F at an O vacancy near the interface of SiO$_2$ with Si-strained Si$_{0.5}$Ge$_{0.5}$(001), 0.3 Å into the Si0.5Ge0.5 from interface 1 by HISS (remark: one site in one model; a metastable level in HSE06; the same calculation in HSE06 missed its lab check) => thermodynamic charge-state transition energy (+1/0) from the valence band top of Si$_{0.5}$Ge$_{0.5}$ 0.68 eV, thermodynamic charge-state transition energy (0/-1) from the valence band top of Si$_{0.5}$Ge$_{0.5}$ 0.75 eV